| Crystal | System | Functional | Remark | Result |
|---|---|---|---|---|
| the gas-phase insertion SiH2Cl2 + GeH2 → GeH2ClSiH2Cl | - | transition-state theory with Eckart tunneling on PW6B95-D3(BJ)//ωB97X-D3(BJ) | the same calculation in ωB97M-V missed its lab check on rates; may be far slower at low pressure | log10 of the bimolecular rate constant in cm³/(molecule·s) at 100 °C (high-pressure limit) -14.0; log10 of the bimolecular rate constant in cm³/(molecule·s) at 200 °C (high-pressure limit) -13.9; log10 of the bimolecular rate constant in cm³/(molecule·s) at 300 °C (high-pressure limit) -13.8; log10 of the bimolecular rate constant in cm³/(molecule·s) at 400 °C (high-pressure limit) -13.7 |
| gas-phase insertion reaction of SiCl2 with CuI giving Cu(SiCl2I) | - | transition-state theory with Eckart tunneling on PW6B95-D3(BJ)//ωB97X-D3(BJ) | the same calculation in ωB97M-V missed its lab check on rates; in ωB97M-V at 300 °C it's limited by collisions, so only an upper bound; overstated, as the saddle lies below the reactants; may be far slower at low pressure | log10 of the bimolecular rate constant in cm³/(molecule·s) at 100 °C (high-pressure limit) -9.6; log10 of the bimolecular rate constant in cm³/(molecule·s) at 200 °C (high-pressure limit) -9.5; log10 of the bimolecular rate constant in cm³/(molecule·s) at 300 °C (high-pressure limit) -9.5; log10 of the bimolecular rate constant in cm³/(molecule·s) at 400 °C (high-pressure limit) -9.4 |
| the gas-phase abstraction ScBr3 + CH3 → ScBr2 + CH3Br | - | transition-state theory with Eckart tunneling on ωB97M-V//ωB97X-D3(BJ) | not checked against measurements; in ωB97M-V at 300 °C it's limited by the products' separation, so only an upper bound | log10 of the bimolecular rate constant in cm³/(molecule·s) at 100 °C (high-pressure limit) -25.4; log10 of the bimolecular rate constant in cm³/(molecule·s) at 200 °C (high-pressure limit) -22.0; log10 of the bimolecular rate constant in cm³/(molecule·s) at 300 °C (high-pressure limit) -19.9; log10 of the bimolecular rate constant in cm³/(molecule·s) at 400 °C (high-pressure limit) -18.6 |
| protolytic elimination of HF from NbF5 + PH3 to form Nb(PH2)F4 in the gas phase | - | transition-state theory with Eckart tunneling on CCSD(T)//ωB97X-D3(BJ) | the same calculation in ωB97M-V missed its lab check on rates; its basis overbinds saddles with such heavy atoms, so the barrier is probably too low | log10 of the bimolecular rate constant in cm³/(molecule·s) at 100 °C (high-pressure limit) -30.5; log10 of the bimolecular rate constant in cm³/(molecule·s) at 200 °C (high-pressure limit) -26.9; log10 of the bimolecular rate constant in cm³/(molecule·s) at 300 °C (high-pressure limit) -24.4; log10 of the bimolecular rate constant in cm³/(molecule·s) at 400 °C (high-pressure limit) -22.7 |
| protolytic elimination of CH3OH from SiI3OCH3 + HI to form SiI4 in the gas phase | - | transition-state theory with Eckart tunneling on PW6B95-D3(BJ)//ωB97X-D3(BJ) | the same calculation in ωB97M-V missed its lab check on rates | log10 of the bimolecular rate constant in cm³/(molecule·s) at 100 °C (high-pressure limit) -28.0; log10 of the bimolecular rate constant in cm³/(molecule·s) at 200 °C (high-pressure limit) -25.1; log10 of the bimolecular rate constant in cm³/(molecule·s) at 300 °C (high-pressure limit) -23.2; log10 of the bimolecular rate constant in cm³/(molecule·s) at 400 °C (high-pressure limit) -21.9 |
| the gas-phase protolysis MoO2Cl2 + CH3CH2OH → MoO2(CH3CH2O)Cl + HCl | - | transition-state theory with Eckart tunneling on r²SCAN-D4//ωB97X-D3(BJ) | the same calculation in ωB97M-V missed its lab check on rates | log10 of the bimolecular rate constant in cm³/(molecule·s) at 100 °C (high-pressure limit) -16.6; log10 of the bimolecular rate constant in cm³/(molecule·s) at 200 °C (high-pressure limit) -16.3; log10 of the bimolecular rate constant in cm³/(molecule·s) at 300 °C (high-pressure limit) -16.0; log10 of the bimolecular rate constant in cm³/(molecule·s) at 400 °C (high-pressure limit) -15.8 |
| the gas-phase protolysis Al(C2H5)3 + CH3CH2OH → Al(CH3CH2O)(C2H5)2 + C2H6 | - | transition-state theory with Eckart tunneling on ωB97M-V//ωB97X-D3(BJ) | this method missed its lab check on rates; overstated, as the saddle lies below the reactants | log10 of the bimolecular rate constant in cm³/(molecule·s) at 100 °C (high-pressure limit) -12.1; log10 of the bimolecular rate constant in cm³/(molecule·s) at 200 °C (high-pressure limit) -12.8; log10 of the bimolecular rate constant in cm³/(molecule·s) at 300 °C (high-pressure limit) -13.2; log10 of the bimolecular rate constant in cm³/(molecule·s) at 400 °C (high-pressure limit) -13.4 |
| gas-phase ligand exchange MoO2(acac)2 + AlCl3 → MoO2(acac)Cl + Al(acac)Cl2 | acac: acetylacetonate | transition-state theory with Eckart tunneling on PW6B95-D3(BJ)//ωB97X-D3(BJ) | not checked against measurements; in ωB97M-V at 300 °C it's limited by collisions, so only an upper bound; part of the path wasn't followed, so the barrier may be higher; overstated, as the saddle lies below the reactants | log10 of the bimolecular rate constant in cm³/(molecule·s) at 100 °C (high-pressure limit) -9.6; log10 of the bimolecular rate constant in cm³/(molecule·s) at 200 °C (high-pressure limit) -9.6; log10 of the bimolecular rate constant in cm³/(molecule·s) at 300 °C (high-pressure limit) -9.6; log10 of the bimolecular rate constant in cm³/(molecule·s) at 400 °C (high-pressure limit) -9.5 |
| gas-phase ligand-exchange reaction SiHCl(CH3)2 + SiH4 → SiH2ClCH3 + SiH3CH3 | - | transition-state theory with Eckart tunneling on PBE0-D3(BJ)//ωB97X-D3(BJ) | not checked against measurements | log10 of the bimolecular rate constant in cm³/(molecule·s) at 100 °C (high-pressure limit) -50.2; log10 of the bimolecular rate constant in cm³/(molecule·s) at 200 °C (high-pressure limit) -42.6; log10 of the bimolecular rate constant in cm³/(molecule·s) at 300 °C (high-pressure limit) -37.6; log10 of the bimolecular rate constant in cm³/(molecule·s) at 400 °C (high-pressure limit) -34.0 |
| the gas-phase abstraction MoH2(EtCp)2 + H → MoH2(cyclo[C(CH2CH2)CHCHCHCH])(EtCp) + H2 | - | transition-state theory with Eckart tunneling on ωB97M-V//ωB97X-D3(BJ) | not checked against measurements | log10 of the bimolecular rate constant in cm³/(molecule·s) at 100 °C (high-pressure limit) -15.9; log10 of the bimolecular rate constant in cm³/(molecule·s) at 200 °C (high-pressure limit) -14.9; log10 of the bimolecular rate constant in cm³/(molecule·s) at 300 °C (high-pressure limit) -14.2; log10 of the bimolecular rate constant in cm³/(molecule·s) at 400 °C (high-pressure limit) -13.7 |
| protolytic elimination of HCl from IrCl(CO)3 + H2O2 to form Ir(OOH)(CO)3 in the gas phase | - | transition-state theory with Eckart tunneling on ωB97M-V//ωB97X-D3(BJ) | this method missed its lab check on rates | log10 of the bimolecular rate constant in cm³/(molecule·s) at 100 °C (high-pressure limit) -23.1; log10 of the bimolecular rate constant in cm³/(molecule·s) at 200 °C (high-pressure limit) -21.4; log10 of the bimolecular rate constant in cm³/(molecule·s) at 300 °C (high-pressure limit) -20.2; log10 of the bimolecular rate constant in cm³/(molecule·s) at 400 °C (high-pressure limit) -19.4 |
| the gas-phase protolysis RhF6 + CH3CH(CH3)OH → Rh(CH3CH(CH3)O)F5 + HF | - | transition-state theory with Eckart tunneling on ωB97M-V//ωB97X-D3(BJ) | this method missed its lab check on rates; in ωB97M-V at 300 °C it's limited by collisions, so only an upper bound; needs a change of spin, so may be far slower; overstated, as the saddle lies below the reactants | log₁₀(k_∞/cm³ molecule⁻¹ s⁻¹) at 100 °C for the quartet pathway -9.5; log₁₀(k_∞/cm³ molecule⁻¹ s⁻¹) at 200 °C for the quartet pathway -9.4; log₁₀(k_∞/cm³ molecule⁻¹ s⁻¹) at 300 °C for the quartet pathway -9.4; log₁₀(k_∞/cm³ molecule⁻¹ s⁻¹) at 400 °C for the quartet pathway -9.4 |